DFT results

crystal  symmetry  case  theory  remark  static dielectric constant
matlockite (PbFCl)  P4/nmm  -3% biaxial strain in the (100) plane  DFT-PBEsol  -  32.8
CdZn3S3Se  R3m  +3% biaxial strain in the (0001) plane, other dimensions held  DFT-PBEsol  doubtful  10.7